{"formula": "uncovered (110) face of molybdenum", "case": "F atom (bonded to C, and to Mo of the surface) of intact adsorbed CH3F, coverage 0.89 per nm²", "xc": "r2SCAN ΔSCF on r2SCAN+rVV10 geometries", "remark": "not checked against measurements", "core-level F 1s binding-energy shift (relative to F bonded to C in gaseous CH3F, after adding the adsorbate-free surface's work function) [eV]": -1.32, "initial-state part of the F 1s shift (relative to F bonded to C in gaseous CH3F, after adding the adsorbate-free surface's work function) [eV]": 2.04, "final-state (screening) part of the F 1s shift (relative to F bonded to C in gaseous CH3F, after adding the adsorbate-free surface's work function) [eV]": -3.36}